Calculated properties

Within DFT (r2SCAN), WMo6C7 in P-6m2 is found to have a DOS near EF (about ±0.4 eV) of 0.199 states/eV per atom.
As measured, InSe (rhombohedral, R3m) at ambient pressure has a band gap of 1.32 eV (indirect). Within r²SCAN+D3(BJ), γ-InSe in R3m (at 4.5 GPa) is found to have a calculated band gap of 1.01 eV.